Computed values

At the rev-vdW-DF2 level, Rh(110) with Si at the transition state for inward diffusion (Si coverage 1.6 nm⁻², path between the lowest-energy surface site and the lowest-energy site at 2.15–4.3 Å depth) (remark: a whole plane shifted sideways, so it may depend on the slab's size; the saddle leads to a state with a displaced host atom) shows a height of Si relative to the top atomic plane of the clean surface of -3.38 Å, a shortest Si–Rh distance of 2.19 Å and an atoms-in-molecules (AIM) charge of silicon of 1.47 e.